Calculated properties

Calculations on the (100) face of tetragonal NaBaAgSnSe<sub>4</sub> (I-4) (film thickness 7.4 Å) with PBEsol+D3(BJ)+SOC yield a VBM depth below vacuum of 5.5 eV.
With DFT (r2SCAN), we obtain for the point defect Cu<sub>Ag</sub> in rhombohedral La<sub>3</sub>Ag<sub>2</sub>Al<sub>7</sub> (R-3m) (1 out of 8) a density of states N(E) averaged over approximately E<sub>F</sub> ± 0.4 eV of 0.378 states/eV per atom.
Calculations on the (0001) face of hexagonal Mg<sub>3</sub>YSc<sub>3</sub> (P6<sub>3</sub>/m) (film thickness 13.1 Å) with DFT (LDA) yield a work function Φ of 3.8 eV.
Calculations on MgCu2SiS2TeSe (Cm) with PBEsol+D3(BJ) yield a formation enthalpy of -0.5 eV/atom.